{"compound": "CuAuB2S4", "space_group": "P1", "method": "PBE0", "remark": "doubtful: it includes the strain energy of another functional's geometry", "excess enthalpy over a mechanical mixture of P21 CuBS2 and P21 AuBS2 [meV per atom]": 3.821}